We ran ωB97M-V/SMD//B3LYP-D4 with 12 explicit outer waters on the proton dissociation step [Ni(C3H4N2)(H2O)5]^2+ <=> [Ni(C3H4N2)(OH)(H2O)4]^+ + H^+ in water (ligand, in any protonation state: imidazole) (remark: this method missed its lab check; the method's mean absolute error on like measurements is 1.6 log units) and found that its ionisation constant pKa at 25 °C is 8.3 and its standard reaction Gibbs energy at 25 °C is 47.6 kJ mol⁻¹.